DFT results

| compound | case | theory | avg. Bader charge (3 Ga sites, 1.8 Å from defect center) [e] | avg. Bader charge (3 N sites, 2.3 Å from defect center) [e] | avg. Bader charge (3 N sites, 2.4 Å from defect center) [e] | avg. Bader charge (3 Ga sites, 2.7 Å from defect center) [e] | avg. Bader charge (3 Ga sites, 3.8 Å from defect center) [e] |
|---|---|---|---|---|---|---|---|
| GaN | H_i defect, net charge -1 e | DFT (r2SCAN) | 1.63 | -1.60 | -1.61 | 1.61 | 1.61 |